Calculated properties

PW6B95-D3(BJ)//ωB97X-D3(BJ) predicts that the gas-phase oxidative addition CuCp + SiH4 → CuH(SiH3)Cp (remark: the same calculation in ωB97M-V missed its lab check on transition metals' reaction enthalpies; a species has a lower, rearranged form; a species is a high-lying triplet, not what would really form) has a reaction enthalpy ΔH_r (298 K) of 166.7 kJ/mol.

ωB97M-V//ωB97X-D3(BJ) gives gaseous SnOI2 (name: diiodooxotin) an I 5p component of the MO hosting the attached electron after geometry relaxation of the anion of 38 %, a Sn 5s component of the MO hosting the attached electron after geometry relaxation of the anion of 26 %, a Sn 5p component of the MO hosting the attached electron after geometry relaxation of the anion of 22 % and an O 2p component of the MO hosting the attached electron after geometry relaxation of the anion of 10 %.

HSE06 on r2SCAN geometries predicts that an O atom (bonded to 1 Ga and 2 Zn; 2.82 Å from the defect) at an O vacancy (charge +2; the missing O was bonded to 2 Ga and 1 Zn; nearest metals Ga at 2.0 Å, Zn at 2.5 Å, Zn at 3.1 Å, Ga at 3.2 Å and Zn at 3.4 Å) in a-InGaZnO (In:Ga:Zn = 1:3:6) (remark: such values missed their lab check; a learned potential made the glass; includes a lasting rearrangement of the glass) has a NQCC C_Q for ¹⁷O of 5.49 MHz.

HSE06 on r2SCAN geometries gives an O atom (bonded to 2 In and 1 Ga; 3.04 Å from the defect) at an O vacancy holding one H (charge +1; as H on metal; the missing O was bonded to 3 In; nearest metals In at 2.1 Å, In at 2.3 Å, In at 2.5 Å, In at 3.1 Å and In at 3.2 Å) in amorphous In-Ga-Zn oxide (In:Ga:Zn = 4:1:1) (remark: such values missed their lab check; a learned potential made the glass) a NQCC C_Q for ¹⁷O of 4.97 MHz.